Computed values

crystal  space group  system  method  result
NiCu3  Pm-3m, cubic  -  r²SCAN  vibrational contribution to the free energy at 50 K 34 meV atom⁻¹; vibrational contribution to the free energy at 100 K 32 meV atom⁻¹; vibrational contribution to the free energy at 200 K 16 meV atom⁻¹; vibrational contribution to the free energy at 298 K -10 meV atom⁻¹; vibrational contribution to the free energy at 600 K -133 meV atom⁻¹; vibrational contribution to the free energy at 1000 K -355 meV atom⁻¹
SrCaSe2  R-3m  -  HSE06  ε∞ 4.84; optical refractive index 2.20; optical birefringence 0.001; reflectance in the transparent region below the gap 0.141; electronic polarizability 15.0 Å³ per formula unit
AuAlTe  C2/m, monoclinic  -  r2SCAN+rVV10  vibrational contribution to the free energy at 50 K 28 meV atom⁻¹; vibrational contribution to the free energy at 100 K 22 meV atom⁻¹; vibrational contribution to the free energy at 200 K -3 meV atom⁻¹; vibrational contribution to the free energy at 298 K -38 meV atom⁻¹; vibrational contribution to the free energy at 600 K -189 meV atom⁻¹; vibrational contribution to the free energy at 1000 K -448 meV atom⁻¹
Bi4Ge3O12  I-43d  O 1s core level  HSE06  binding energy EB (E_VBM = 0) 527.18 eV